First-principles data

We ran optPBE-vdW on KH4WNS4 [No. 82] and found that its ΔE_f is -0.65 eV atom⁻¹.